## TiMoCN (P-3m1), neutral vacancy on the Ti sublattice (VTi) (next to 6 C), 32-atom host supercell
DFT-LDA results
near-Fermi-level density of states (DOS, window half-width ≈ 0.4 eV): 0.382 states/eV per atom

## RuCuAl3 (I4mm), neutral O interstitial, 25-atom cell
DFT (r2SCAN) results
near-Fermi-level density of states (DOS, window half-width ≈ 0.4 eV): 0.236 states/eV per atom

## VCr5 (Cmmm), neutral vacancy on the Cr sublattice (v_Cr) (next to 4 Cr and 4 V), 24-atom host supercell
mTASK results
near-Fermi-level density of states (DOS, window half-width ≈ 0.4 eV): 0.616 states/eV per atom

## Y3Au2Ag3 (P31m), neutral interstitial H atom (H_i), 24-atom host supercell
DFT (r2SCAN) results
near-Fermi-level density of states (DOS, window half-width ≈ 0.4 eV): 0.568 states/eV per atom

## Fe13Ir3 (P4/mmm), neutral vacancy on the Ir sublattice (VIr) (site 2 of 3), 32-atom host supercell
DFT (PBEsol) results
near-Fermi-level density of states (DOS, window half-width ≈ 0.4 eV): 0.933 states/eV per atom
spin polarization near the Fermi level: 7.93 %
M_tot per cell: 68.08 μ_B
maximum atom-resolved spin moment: 2.655 μ_B

## Y5Sb3 (P6_3/mcm), In at the Sb position (InSb), on 1 of 12 sublattice sites
DFT (PBEsol) results
near-Fermi-level density of states (DOS, window half-width ≈ 0.4 eV): 0.789 states/eV per atom

## La5Ge2Te (Fmmm)
TM results
near-Fermi-level density of states (DOS, window half-width ≈ 0.4 eV): 1.141 states/eV per atom

## ScRuFe2C (P4/mmm)
HSEsol results
near-Fermi-level density of states (DOS, window half-width ≈ 0.4 eV): 0.428 states/eV per atom
spin polarization near the Fermi level: -14.88 %
maximum atom-resolved spin moment: 2.651 μ_B

## Mo3ReS4Se4 (Imm2), neutral vacancy on the Mo sublattice (VMo) (next to 3 S and 3 Se), 24-atom host supercell
DFT (r2SCAN) results
near-Fermi-level density of states (DOS, window half-width ≈ 0.4 eV): 0.407 states/eV per atom

## NbVCu2Ge4 (P4mm)
hybrid DFT (HSE06) results
near-Fermi-level density of states (DOS, window half-width ≈ 0.4 eV): 0.181 states/eV per atom

## Zr3TiN4 (I4/mmm)
DFT (r2SCAN) results
near-Fermi-level density of states (DOS, window half-width ≈ 0.4 eV): 0.397 states/eV per atom

## Zr5Ge3N (P6_3/mcm), B at the N position (BN), on 1 of 4 sublattice sites
hybrid DFT (HSE06) results
near-Fermi-level density of states (DOS, window half-width ≈ 0.4 eV): 0.384 states/eV per atom

## CrAl (P4/nmm), neutral vacancy on the Al sublattice (VAl), 32-atom host supercell
HSE12s results
near-Fermi-level density of states (DOS, window half-width ≈ 0.4 eV): 0.368 states/eV per atom

## Hf2Ti3Ge4 (P2_1/c)
DFT (PBEsol) results
near-Fermi-level density of states (DOS, window half-width ≈ 0.4 eV): 0.601 states/eV per atom
Hill-averaged shear modulus GH: 94.76 GPa
E_Hill: 234.2 GPa
polycrystalline Poisson's ratio ν (Hill average): 0.235
polycrystalline longitudinal elastic wave velocity vl: 5.551 km s⁻¹
shear sound speed (polycrystalline): 3.265 km s⁻¹

## Mg2Sc2Cu (I4/mmm), neutral native Mg interstitial (Mg_i), 25-atom host supercell
HISS results
remark: doubtful: the average over energy may be far from the value at the Fermi level itself, and can even change the other way
near-Fermi-level density of states (DOS, window half-width ≈ 0.4 eV): 0.489 states/eV per atom

## ZrRuAl (P31m), Sn at the Al position (SnAl), on 1 of 9 sublattice sites
DFT (PBEsol) results
near-Fermi-level density of states (DOS, window half-width ≈ 0.4 eV): 0.668 states/eV per atom